Formula  Case  Method  Remark  Initial-state Ge 2p binding-energy shift caused by the defect (one atom 2.0 Å from the defect's centre) [eV]  Initial-state Si 2p binding-energy shift caused by the defect (mean over 2 atoms 2.1 Å from the defect's centre) [eV]  Initial-state Ge 2p binding-energy shift caused by the defect (one atom 2.1 Å from the defect's centre) [eV]  Initial-state Si 2p binding-energy shift caused by the defect (one atom 3.5 Å from the defect's centre) [eV]  Initial-state Ge 2p binding-energy shift caused by the defect (one atom 3.5 Å from the defect's centre) [eV]  Initial-state Si 2p binding-energy shift caused by the defect (mean over 2 atoms 3.6 Å from the defect's centre) [eV]
pseudomorphic Si0.5Ge0.5/Si(001)  Si vacancy (charge 0; 2.1 Å into the Si0.5Ge0.5 from the interface; nearest its centre are Ge at 2.0 Å, Si at 2.1 Å and Ge at 2.1 Å) in a stack  PBEsol on HSE06 geometries  atoms' shifts narrowly missed their lab check; one small model of the interface  0.06  0.39  0.05  0.28  0.10  0.26